First-principles data

compound & symmetry & system & functional & remark & result \\
\hline
TiAlN2 & I41/amd, #141 & Mo interstitial defect, an ordered alloy & r²SCAN & not checked against measurements; it pushes an atom of Al off its site & solution energy (against bulk Mo) 9.95 eV \\
a-SiCN:H with 39 at.% H (modeled as Si36N22C28H54) & - & one Cl2 molecule, at one cell's lowest site, centred 2.22 Å from the nearest atom of the undisturbed glass, closest contact Cl to H 2.43 Å & r2SCAN on r2SCAN+rVV10 geometries & not checked against measurements; the glass is a bond-switching model; for the intact gas, which may also react with the glass & solution energy (from the free gas, negative if bound) 0.68 eV \\
glassy TiO2 & - & one He atom, at one cell's lowest site, centred 2.58 Å from the nearest atom of the undisturbed glass, closest contact He to O 2.62 Å & rev-vdW-DF2 on r2SCAN+rVV10 geometries & not checked against measurements; a learned potential made the glass & solution energy (from the free gas, negative if bound) 0.04 eV \\
niobium trialuminide & I4/mmm, #139 & H interstitial defect, most stable site, H next to 1 Nb and 4 Al, H taken from H2 gas & r2SCAN+rVV10 on rescaled r2SCAN geometries & not checked against measurements & solution energy (without zero-point energy) 0.45 eV; solution energy (with zero-point energy from r2SCAN) 0.49 eV \\
nickel monoaluminide & Pm-3m, #221 & F interstitial defect, most stable site, F next to 2 Al and 2 Ni, F taken from HF with release of H2 & PBEsol on rescaled r2SCAN geometries & not checked against measurements & solution energy (without zero-point energy) 3.04 eV; solution energy (with zero-point energy from r2SCAN) 2.99 eV \\
titanium trialuminide & I4/mmm, #139 & N at a vacancy trap on the Al sublattice, the lowest of the inequivalent Al sites, N next to 3 Al and 2 Ti, including the vacancy's formation, N taken from N2 gas, removed Al referred to the pure element & RPBE on rescaled r2SCAN geometries & not checked against measurements & solution energy (without zero-point energy) 0.95 eV; solution energy (with zero-point energy from r2SCAN) 0.97 eV \\
W & Im-3m & interstitial He, most stable site, He next to 4 W, He taken from He gas & r2SCAN+rVV10 on rescaled r2SCAN geometries & not checked against measurements & solution energy (without zero-point energy) 6.47 eV; solution energy (with zero-point energy from r2SCAN) 6.56 eV \\
Re interstitial in a-Ti37Al27C36 & - & relaxed from the largest voids, mean over sites & PBEsol on r2SCAN geometries & not checked against measurements; a learned potential made the glass & solution energy (against bulk Re) -0.08 eV \\